Computed values

a-GaZnO (Ga:Zn = 5:1), O atom (neighbours Ga at 1.88 Å (which has 5 O), Ga at 1.88 Å (4 O), Ga at 1.97 Å (5 O)), sample 1, generated by quenching, no defect introduced, smeared by 1 eV, energy axis anchored to the peak position measured for ZnO
functional: r²SCAN with half a core hole
remark: not checked against measurements; a learned potential made the glass
cross section at the 1st of 3 maxima in the O K-edge NEXAFS spectrum: 1.42 Mb
maximum cross-section σ_max of O K-edge absorption peak 2 of 3: 1.26 Mb
σ_peak (O K-edge XAS, peak 3 of 3): 0.67 Mb